Computed values

## HfCl4/H-diamond(111) adsorption system (one H per top C atom), coverage 1.14 per nm², intact
RPA+rSE@PBEsol//r2SCAN+rVV10 results
remark: not checked against measurements
binding energy to the surface (negative if bound): -0.38 eV

## gas-phase reaction Zn(acac)2 → Zn(acac) + acac, acac: acetylacetonato
r2SCAN-D4//PBE0-D3(BJ) results
remark: not checked against measurements
BDE_298: 407.1 kJ mol⁻¹

## a-In–Ga–Zn–O with cation ratio In:Ga:Zn = 5:1:6, Zn atom (bonded to 4 O; 3.84 Å from the defect) at an O vacancy holding one H (charge -1; as H on metal; the missing O was bonded to 2 In and 2 Zn; nearest metals Zn at 2.0 Å, Zn at 2.1 Å, In at 2.1 Å, In at 2.3 Å and In at 3.7 Å)
LAK on r2SCAN geometries results
remark: such values missed their lab check; a learned potential made the glass; metals trap two of the electrons, and in HSE06 such forms are almost never as stable as charge +1; includes a lasting rearrangement of the glass
⁶⁷Zn quadrupolar coupling constant C_Q: -21.3 MHz

## phosphorus-doped germanium (Fd-3m) with a substitutional dopant concentration of 6.8×10²⁰ cm⁻³ (1.56 at.%), periodic array of neutral dopants, at the undoped r2SCAN lattice, no spin-orbit coupling, conduction band edge taken at L
TASK on r2SCAN geometries results
remark: not checked against measurements
cell volume times rms matrix element of the dopant potential between conduction states separated by 0.96 Å⁻¹ and lying 0.02 eV from the band edge: 100 eV Å³